DFT results

At the DFT-HSE06 level, Cs₂HgGeTe₄ [I4̄2m, No. 121] shows a calculated energy gap of 1.19 eV. At the DFT-r2SCAN level, lanthanum oxytelluride (La₂O₂Te) [I4/mmm, No. 139] shows a calculated energy gap of 2.46 eV.